First-principles data

With DFT (r2SCAN), we obtain for C substituting for Si at the Σ5 (310)[001] symmetric tilt grain boundary in fluorite CoSi2 (one solute atom per 0.89 nm²) (remark: not checked against measurements) a segregation energy from a substitutional site in bulk CoSi2 (negative if bound) (most stable site) of -2.13 eV.